Simulation summary

| crystal | symmetry | system | method | median free path (heat carriers) [nm] | median speed (heat carriers) [km/s] | median lifetime (heat carriers) [ps] |
|---|---|---|---|---|---|---|
| CaNi2TeO6 | R3 | at 600 K | r2SCAN+U | 26 | 3.4 | 5.4 |
| TaW3 | Fm-3m | at 300 K | r²SCAN | 170 | 2.5 | 56 |
| NiAs-type MgSe | P63/mmc | at 300 K | r²SCAN | 11 | 2.8 | 4.0 |
| Sr2MnHfSe5 | Cmc21 | at 300 K | r2SCAN+rVV10 | 14 | 1.6 | 8.1 |
| SiTeS | P21/c | at 600 K | r2SCAN+rVV10 | 10 | 1.7 | 6.0 |
| MoBr3 | P63/mcm | at 300 K | r2SCAN+U+rVV10 | 30 | 2.7 | 11 |
| LaMnN2 | Pmmn | at 600 K | r²SCAN | 9.3 | 3.2 | 3.3 |
| KZn4Sb3O12 | R3 | at 300 K | r²SCAN | 82 | 3.0 | 22 |
| Ba3(VO)2(PO4)4 | P-1 | at 300 K | r²SCAN | 2.4 | 2.0 | 1.5 |
| rhombohedral PrAlO3 | - | at 300 K | r²SCAN | 4.4 | 3.5 | 2.1 |
| orthorhombic Y3Ge5 | - | at 300 K | r²SCAN | 12 | 2.4 | 4.7 |
| MgSn2O3 | Pnma | at 600 K | r²SCAN | 9.7 | 2.1 | 4.4 |